compound, space group, method, result
GaAl3SbAs3, Pm, DFT-r2SCAN, density 4.229 g cm⁻³; mean nearest-neighbor separation 2.482 Å; lattice constant a 6.734 Å; cell parameter along the b axis 4.092 Å; length of lattice vector c 7.085 Å; β angle of the conventional unit cell 90.00 °
As3In4Sb, I-42m, DFT-PBEsol, density 5.619 g cm⁻³; mean nearest-neighbor separation 2.661 Å; lattice constant a 6.202 Å; length of lattice vector c 12.38 Å; mean nearest-neighbour (NN) distance of arsenic for a coordination number of 4 2.650 Å